First-principles data

r²SCAN+D3(BJ) run on Ga2Ti2O7 [P2_1/c], Zn_Ga center, 1/8 substitution finished: total spin magnetic moment of the cell = 1 Bohr magnetons, largest single-site spin moment (m_max) = 0.691 Bohr magnetons
MACE-MPA-0 (machine-learned potential) run on GdPd2Si(100) [Pnma], 7.3 Å thick layer finished: surface energy γ = 1.5 J m-2
PBEsol+DMFT run on CoNi2Ga [P4/mmm] finished: maximum dynamically screened moment of a d shell in the paramagnetic state = 0.868 Bohr magnetons, largest equal-time local magnetic moment of any d shell = 1.569 Bohr magnetons, quasiparticle mass enhancement factor m*/m_b = 2.211
r2SCAN run on orthorhombic CaHfO3 [Pnma], S_O center (next to 2 Ca and 2 Hf), 1/24 substitution finished: lattice constant a = 5.710 angstrom, b = 8.208 angstrom, c = 5.590 angstrom, average bond length at the dopant site (4 nearest neighbors) = 2.544 angstrom, relative variation of the volume per atom = 3.191 %
OFR2 run on pyrite-type MgO2, Cd_Mg center, 1/16 substitution (remark: doubtful: it includes the strain energy of another functional's geometry) finished: substitution energy = 3.8 eV
r2SCAN run on Pt9AuCu2 [P4/mmm], In substituting for Au, 1 in 4 finished: DOS within ~0.4 eV of E_F = 0.801 states/eV per atom
PBEsol run on Ge4Si [Cm], neutral V_Si center (site 2 of 2), 50-atom supercell, Ge-rich conditions finished: formation energy E_f = 2.5 eV
B3LYP run on HfSe5 [Cmcm], neutral V_Hf center, 36-atom simulation cell (remark: doubtful: the moment doesn't fit the electron count, so bands are partly filled on this k-mesh) finished: computed largest E_g near the Fermi energy = 0.428 eV, computed ε(lowest unoccupied) − ε(highest occupied) = 0.000 eV, total spin magnetic moment of the cell = 1 Bohr magnetons, largest single-site spin moment (m_max) = 0.194 Bohr magnetons
HSE06 run on SrCaGe [P-62m] finished: computed E_gap = 0.3 eV
PET-MAD-S 1.6 (machine-learned potential) run on Ta2CuS4 [P3m1], C_S center (site 4 of 4), 1/16 substitution (remark: doubtful: it includes the strain energy of another functional's geometry) finished: substitution energy = 3.3 eV
r²SCAN+rVV10+SOC run on V5Se2S2 [C2/m], neutral antisite vanadium on the Se sublattice, 27-atom simulation cell finished: DOS within ~0.4 eV of E_F = 0.663 states/eV per atom
PBEsol run on Ca2PdH4(100) [I4/mmm], 3.5 Å thick layer finished: surface energy γ = 0.7 J m-2
r²SCAN+D4 run on MgCd3Zn2O6 [Pm], neutral Zn_Cd center (site 2 of 3), supercell size: 24 atoms, reference: pure elements finished: formation energy E_f = -1.0 eV
HSEsol run on Sr2CaMg3 [P4/mmm] finished: computed E_gap = 0.0 eV
HSE12s run on IrRh6Zn [P4/mmm], Cu_Rh center (next to 4 Ir and 8 Rh), 1/24 substitution finished: DOS within ~0.4 eV of E_F = 0.598 states/eV per atom
MACE-MPA-0 (machine-learned potential) run on Sr2Rh3Sb4(110) [Fmmm], 10.3 Å thick layer finished: surface energy γ = 0.8 J m-2
r²SCAN+D3(BJ) run on Pt3TaTeSe7 [Pm], sheet, 2 layers finished: mean NN distance = 2.519 angstrom, distance between the outermost atomic planes = 9.485 angstrom, average interlayer distance d = 5.794 angstrom
PBEsol run on BaMo3Se3 [P6_3/m] finished: E_f = -0.9 eV atom⁻¹
TASK run on Nb3SBr7 [P3m1], 2D slab, layer count 1 (remark: doubtful) finished: IP = 6.2 eV
PBEsol run on TiVZn4(110) [P4/mmm], 5.8 Å thick layer finished: DOS within ~0.2 eV of E_F = 0.867 states/eV per atom
r²SCAN+D3(BJ) run on PbZnSeTe [P3m1] finished: hole effective mass (harmonic mean over directions) = 0.389 mₑ
SG4 run on Zr5Rh4Cu(110) [P4/mmm], 9.3 Å thick layer finished: electron work function = 3.7 eV
r²SCAN+rVV10 run on V6MnCo [P4/mmm], Ni substituting for Co, 1 in 4 finished: substitution energy = 0.2 eV
PET-OMat-S (machine-learned potential) run on Cd2Zn2SeTe3 [P3m1], Bi_Te center (site 2 of 3), 1/12 substitution finished: substitution energy = 1.8 eV